First-principles data

Q: What does r²SCAN give for ThH2Se (space group Pmmn)?
A: The Th–H nearest-neighbor distance is 2.29 Å and the H–Se nearest-neighbor distance is 2.77 Å.

Task: estimate the r²SCAN result for Pt$_{2}$CoHf (space group No. 139).
Answer: interband ε$_{2}$ at 3 eV 23 and interband ε$_{2}$ at 5 eV 12